Simulation summary

With PBEsol, we obtain for Ta₃Cr₅ intermetallic [Cmmm] (uniaxially strained by +3% along [010]) a cell volume per atom of 13.7 Å³/atom.

With LDA, we obtain for Ag₁₂Zn₃Sn intermetallic [P4/mmm] a density of states N(E) averaged over approximately EF ± 0.4 eV of 0.261 states/eV per atom.

Calculations on Bi₂S₂Te [Immm] with r2SCAN yield a cell volume per atom of 32.7 Å³/atom.

With MACE-MPA-0 (machine-learned potential), we obtain for SrZn4Ge3 [P4/mmm] a formation energy per atom of -0.22 eV atom⁻¹.

Calculations on In5SbAlP7 [R3m] with SG4 (remark: doubtful: it includes the strain energy of another functional's geometry) yield a formation energy per atom of -0.06 eV atom⁻¹.

Calculations on CdHfF6 [P-3] with BEEF-vdW (remark: doubtful: it includes the strain energy of another functional's geometry) yield a formation energy per atom of -3.18 eV atom⁻¹.

With PBEsol, we obtain for Mg₂Pb₃S₃Se₂ [Imm2] (external pressure of 8 GPa) (remark: doubtful: the gap is so narrow that the bands may be inverted) an average electron effective mass of 0.23 m_e.

With PBEsol, we obtain for Hf4Pd [Fmmm] (on the lattice of Ta4Pd) a calculated electronic band gap of 0.00 eV.

With PET-OMat-S (machine-learned potential), we obtain for MgZrPdAg intermetallic [F4̄3m] a polycrystalline longitudinal sound velocity of 4.263 km s⁻¹, a transverse wave speed cT in a polycrystalline solid of 1.843 km s⁻¹ and a Debye temperature from elastic wave velocities of 234.5 K.

Calculations on YLuO₃ (yttrium lutetium oxide) [R3̄c] with PBEsol yield an average electron effective mass of 0.46 m_e.

Calculations on Ni2SiO4 [Fd-3m] (+2% biaxial strain in the (001) plane) with r2SCAN+rVV10 yield a net spin moment of 0.57 μB/atom.

With HSE12s, we obtain for Al5GaP5As [Pmm2] (+2.25% shear strain between [001] and [010]) an average electron effective mass of 0.31 m_e.

Calculations on Co₄Fe₂GeSi₃ [Pmm2] (uniaxially strained by -2% along [001]) with r2SCAN yield a density of states N(E) averaged over approximately EF ± 0.2 eV of 0.590 states/eV per atom, a spin polarisation near the Fermi level of -24.87 % and a largest atomic spin magnetic moment of 2.555 Bohr magnetons.

With HSE06, we obtain for CMgN₂ [R3̄m] ((112̄0)-plane biaxial strain: -1%) (remark: doubtful) an average electron effective mass of 0.87 m_e.

With HSE06+BSE, we obtain for F₆NO₂Sb [Cmmm] (external pressure of 2 GPa) a binding energy Eb of the lowest-energy direct exciton of 3.192 eV, a lowest dipole-allowed exciton energy of 4.527 eV, an optical reflectance for 589 nm light of 4.754 % and a refractive index at 589 nm of 1.558.

With HSE06, we obtain for Al₄B₂P₅Sb [P3m1] (remark: doubtful: it includes the strain energy of another functional's geometry) a formation energy per atom of -0.23 eV atom⁻¹.

Calculations on Cd₃Hg₂Se₄Te [Imm2] with r2SCAN yield a cell volume per atom of 30.4 Å³/atom.

Calculations on Cs2PbHgCl6 [P4/mmm] (P4/mmm order with 33% unlike pairs) with PBEsol+D3 (remark: doubtful: it includes the strain energy of another functional's geometry) yield an energy relative to the ordered Fm3̄m structure of 14.09 meV atom⁻¹.

With r2SCAN, we obtain for Ba₃Nb₂TiO₉ (barium niobium titanium oxide) [P3̄m1] a cell volume per atom of 13.5 Å³/atom.

With DSH, we obtain for Mg3CdZn2Te6 [Cm] a calculated electronic band gap of 2.81 eV.

With HSE06, we obtain for CdGeP₂ chalcopyrite ((110)-plane biaxial strain: +2.4%) a calculated electronic band gap of 1.50 eV. When unstrained CdGeP2 (I-42d) is measured, the band gap is 1.8 eV (0 K).

With r2SCAN, we obtain for β′-MoO₃ (external pressure of 3 GPa) (remark: doubtful) a directional harmonic mean hole mass ⟨1/mh*⟩⁻¹ of 5.371 m_e.

With PBEsol, we obtain for Eu₃HgSTe₃ [R3m] a mass density of 7.586 g/cm3, a ⟨dNN⟩ of 3.042 angstrom, a cell parameter a of 4.336 angstrom, a unit-cell edge length c of 43.20 angstrom and an average Eu-site bond length (6 nearest neighbors) of 3.094 angstrom.

With DD-PBE0, we obtain for Br₃OP [Pmn2₁] a calculated electronic band gap of 6.75 eV.